Calculated properties

InGa3Se4, Al substituting for Ga (site 3 of 3) in a sheet, 1 in 12 by PBEsol+D3(BJ) → electron affinity χ 4.17 eV